Calculated properties

Formula & Symmetry & Case & Functional & Remark & Result \\
\hline
bixbyite In2O3 & Ia-3 & Sn on In's site next to interstitial O, charge 0, spin 1/2, on the In site with 6 O at a mean 2.19 Å, about C1 symmetry, nucleus: In with 6 O at 2.12 to 2.28 Å, 2.53 Å from the atom with the most spin & DFT-HSE06 & this charge is never the stable one & quadrupolar coupling constant C$_{Q}$ of ¹¹⁵In 165 MHz; EFG asymmetry parameter η 0.84; integrated spin magnetization in the atom's Voronoi volume 0.003 electrons; N$_{s}$↑ − N$_{s}$↓ in the atom's PAW sphere -0.004 electrons; p-orbital spin population in the atom's PAW sphere -0.001 electrons; d-orbital spin population in the atom's PAW sphere 0.004 electrons \\
InGaZnO$_{4}$ & P2/m, monoclinic & vacancy on the Zn sublattice adjacent to In-site W (VZn–WIn), Ga and Zn ordered in rows, charge 0, spin 1/2, on the In site with 6 O at a mean 2.19 Å, about C1 symmetry, nucleus: In with 6 O at 2.16 to 2.21 Å, 3.48 Å from the atom with the most spin & r2SCAN on HSE06 geometries & sensitive to the k-mesh & quadrupolar coupling constant C$_{Q}$ of ¹¹⁵In 153 MHz; integrated spin magnetization in the atom's Voronoi volume 0.005 electrons \\